Simulation summary

MoInO4 in I41md
functional: HSE06 hybrid DFT
remark: doubtful
computed band gap: 0.75 eV

V<sub>2</sub>MoO<sub>6</sub> (vanadium molybdenum oxide) in P4<sub>2</sub>/mnm, (100) face, thickness t = 4.7 Å
functional: r2SCAN meta-GGA
remark: doubtful: the gap is so narrow that the bands may be crossed or inverted
computed band gap: 0.06 eV

khatyrkite (Al<sub>2</sub>Cu)
functional: HSE06 hybrid DFT
computed band gap: 0.00 eV
experimental value: band gap 0 eV (Al2Cu type, a metal, no gap)

orthorhombic ZnGeN<sub>2</sub>
functional: HSE06 hybrid DFT
computed band gap: 3.33 eV
experimental value: band gap 3.4 eV (vapor-liquid-solid grown, photoluminescence)